formula & system & theory & remark & result \\
\hline
bare NiAl(110) & surface Ni atom (bonded to 6 Al and 3 Ni, and to N of the adsorbate; level with the adsorbate-free surface's top heavy atom) beside intact adsorbed benzotriazole, coverage 1.08 per nm² & RPBE ΔSCF on r2SCAN+rVV10 geometries & its lab check passed, but had no case like this & Ni 2p3/2 binding energy (referenced to the Fermi level, calibrated to one measured line) 852.83 eV; Ni 2p3/2 chemical shift referenced to the substrate's own Ni 2p3/2 line -0.04 eV \\
bare NiSi(010), in the setting Pnma, whose b is the shortest axis & surface Ni atom (bonded to H and 4 Si, and to Si of the adsorbate; 0.1 Å above the adsorbate-free surface's top heavy atom) beside reacted trisilylamine (split into H7NSi3 (on Ni and Si), H (on Si) and H (on Ni)), coverage 0.89 per nm² & PBEsol ΔSCF on r2SCAN+rVV10 geometries & its lab check passed, but had no case like this; the thin slab distorts; the surface is metastable, as it has a lower form; its calibration, in a metal, may not carry over; other products may be lower & Ni 2p3/2 binding energy (referenced to the Fermi level, calibrated to one measured line) 853.20 eV \\